Calculated properties

MACE-MPA-0 (machine-learned potential) gives a neutral Ni-on-Ga antisite in MgRuNiGa in F-43m, cubic (32-atom cell, from the pure elements) an energy of formation of 1.62 eV.
HSE03 predicts that a (110)-oriented MnRhNiGa surface in F-43m, cubic (4.2 Å film) has a WF of 4.35 eV.
vdW-DF2 predicts that Y replacing Th in C15 ThOs2 (25% Y) has a density of electronic states g(E) within roughly 0.4 eV on either side of the Fermi level of 1.077 states/eV per atom.
LDA gives a (10-10)-oriented Zr3Pt2PdZn3 surface in P-62m, hexagonal (18.6 Å film) a density of electronic states g(E) within roughly 0.2 eV on either side of the Fermi level of 0.686 states/eV per atom.
PBEsol+DMFT gives Ni2CuIn2 in P-3m1, trigonal a largest lasting magnetic moment of any d shell in the paramagnetic regime of 0.069 Bohr magnetons, a largest instantaneous d-shell moment m_inst of 0.959 Bohr magnetons and a quasiparticle mass renormalization of 1.254.
r2SCAN predicts that a film, in (100) orientation, of CsBi2F7 (about 7 Å thick (on the ordered crystal's own axes)) has a calculated minimum direct band gap of 4.264 eV.
PBEsol gives K2MgSnTe4 in I-42m, tetragonal an elastic Debye temperature θD of 162.9 K.
PBEsol gives WCrB2 in I4_1md, tetragonal a formation enthalpy of -0.50 eV atom⁻¹.
HSE06 gives AgPdZnSi2 in C2, monoclinic a density of electronic states g(E) within roughly 0.4 eV on either side of the Fermi level of 0.224 states/eV per atom.
rev-vdW-DF2 predicts that a neutral P vacancy (next to 6 Hf and 3 Ti) in HfTiP in P31m (27-atom cell, from the pure elements) (remark: doubtful: it includes the strain energy of another functional's geometry) has an energy of formation of 4.61 eV.
PBEsol+DMFT predicts that TaNbV2O6 in R3, rhombohedral has a largest lasting magnetic moment of any d shell in the paramagnetic regime of 2.294 Bohr magnetons and a largest instantaneous d-shell moment m_inst of 2.553 Bohr magnetons.
LDA gives In replacing Nb in a sheet of NbOBr2 (1 in 8) a CBM depth below vacuum of 5.39 eV.
r²SCAN+rVV10 gives Sr3CoC3PN2 in Pm a formation enthalpy of -0.61 eV atom⁻¹.
PBEsol gives a (001)-oriented Mg3PdZn surface in C2/m, monoclinic (11.3 Å film) a density of electronic states g(E) within roughly 0.2 eV on either side of the Fermi level of 0.450 states/eV per atom.
PBEsol predicts that the (110) surface of Zr2Ni2GeSb in I-42d (4.2 Å film) has a WF of 3.91 eV.
BEEF-vdW predicts that Co2Cu4AgAl in Pmm2, orthorhombic (remark: doubtful: it includes the strain energy of another functional's geometry) has an E_mix (ref. Co2Cu5Al and Co2Ag5Al, both Pmm2) of 37.43 meV per atom.
r2SCAN predicts that a (0001)-oriented hexagonal close-packed Ba surface (7.1 Å film) has a density of electronic states g(E) within roughly 0.2 eV on either side of the Fermi level of 2.066 states/eV per atom.
HSE06 gives Mo2HfTaC2N2 in C2/m, monoclinic (remark: doubtful: it includes the strain energy of another functional's geometry) a formation enthalpy of -0.56 eV atom⁻¹.
r2SCAN gives As substituting for S in Ag2HgGeSTe3 in Cm (1 in 4) a length of lattice vector a of 8.797 Å, a lattice parameter b of 8.792 Å, a lattice constant c of 7.538 Å, an average distance from the impurity site to the 3 nearest atoms of 2.490 Å and a ΔV/V (per-atom volumes) of 0.265 %.
PBEsol predicts that N replacing C (next to 6 Ta) in Ta4VC5 in I4/mmm, tetragonal (1 in 25) has a ΔE_sub of -1.02 eV.
BLYP predicts that a (010)-oriented Mg3SeTe2 surface in Cc, monoclinic (20.0 Å film) has a CBM depth below vacuum of 3.07 eV.
r2SCAN predicts that Mo replacing Sc in Sc4C3 in I-43d, cubic (1 in 16) has a reflectivity at 589 nm of 43.43 %, a RI at 589 nm of 4.056, a k at 589 nm of 1.765, a RI at 193 nm of 2.090 and a k at 193 nm of 1.891.
SCAN+rVV10 gives TiHf2NbTe8 in P1, triclinic a density of electronic states g(E) within roughly 0.4 eV on either side of the Fermi level of 0.438 states/eV per atom.
r²SCAN+SOC predicts that a (100)-oriented Ru2Rh3Pt4 surface in C2/m, monoclinic (5.5 Å film) has a density of electronic states g(E) within roughly 0.2 eV on either side of the Fermi level of 1.370 states/eV per atom.
r2SCAN predicts that KSrCaBiO5 in Imm2, orthorhombic has a mean atomic volume of 16.2 A^3/atom.
TASK predicts that a (110)-oriented rock-salt SrS surface in Fm-3m, cubic (8.4 Å film) has a calculated Eg of 3.86 eV. As measured, bulk SrS (Fm-3m) has a band gap of 4.1 eV (298 K).
HSE06 predicts that a neutral Bi vacancy defect (site 1 of 2) in Ni3Bi2Se2 in C2/m, monoclinic (28-atom cell, from the pure elements) (remark: doubtful: it includes the strain energy of another functional's geometry) has an energy of formation of 1.09 eV.
HSE06 gives a (10-10)-oriented CoNiAs surface in P-62m, hexagonal (5.2 Å film) a calculated Eg of 0.00 eV.
r2SCAN gives a (010)-oriented CaCoTeO5 surface in C2/c, monoclinic (9.2 Å film) a magnetic moment per atom of 0.38 μ_B/atom.
r2SCAN gives a film, in (10-10) orientation, of Mg2Ir3Sb (about 8 Å thick (on the ordered crystal's own axes), with Cd for the outermost Mg) a WF of 4.57 eV.
LDA gives a neutral In vacancy defect in MgInBi in F-43m, cubic (24-atom cell, from the pure elements) (remark: doubtful: it includes the strain energy of another functional's geometry) an energy of formation of 0.55 eV.
PBEsol predicts that TiPtO4 in I41md has a calculated width of the largest electronic gap close to EF of 0.631 eV and a calculated energy gap between occupied and unoccupied states of 0.631 eV.